According to DFT-PBEsol, Pb2Ga2ZrBa (Amm2, no. 38) (lattice parameters set to CaZrGa2Pb2 values) has a density of states within about 0.2 eV of the Fermi energy of 0.539 states/eV per atom.